mTASK gives a neutral arsenic vacancy defect in CsRb2Ag3As2 (R-3m, rhombohedral) (32-atom supercell) a maximum local spin moment of 0.020 Bohr magnetons.
r2SCAN gives a substitutional silicon impurity at the gallium site (site 1 of 2) in MnRu4FeGa2 (P4/mmm, tetragonal) (1/8 substitution) (remark: doubtful: the average over energy may be far from the value at the Fermi level itself, and can even change the other way) a spin polarization around the Fermi energy of 64.59 %.
HISS+SOC gives Ir2Rh3 (P21/m, monoclinic) a density of electronic states g(E) within roughly 0.2 eV on either side of the Fermi level of 0.779 states/eV per atom.
LDA predicts that Rb3OI (11-20) (P63/mmc, hexagonal) (d_slab = 15.4 Å) has a theoretical smallest direct gap of 0.740 eV.
MS-B86bl predicts that Ca4Pt3 (R-3m) has a ΔE_f of -0.69 eV per atom.
BEEF-vdW gives RhPt2Zn3 (101) (P4/mmm, tetragonal) (d_slab = 11.4 Å) a density of electronic states g(E) within roughly 0.2 eV on either side of the Fermi level of 0.393 states/eV per atom.
HISS+SOC predicts that Sc3Pt2Al (100) (Immm, orthorhombic) (d_slab = 5.3 Å) has a theoretical energy band gap of 0.00 eV.
r2SCAN predicts that Ta4MoS10 (R3m, rhombohedral) has a density of electronic states g(E) within roughly 0.4 eV on either side of the Fermi level of 0.497 states/eV per atom.